DFT results

aqueous [WO(C4H4O6)(OH)2(H2O)], distorted octahedral, singlet, ligand bound by 1 alcohol O and 1 carboxyl O, protonated at alcohol O and carboxyl O; ligand, in any protonation state: L-tartrate / B3LYP-D4/C-PCM with no outer waters / bond length from W to the ligand's alcohol O: 1.935 Å / tungsten–carboxyl oxygen bond length: 2.061 Å / tungsten–oxo bond distance: 1.713 Å / shortest W–OH bond length: 1.889 Å / d_max(W–OH): 1.899 Å / length of the W–O(aqua) bond: 2.360 Å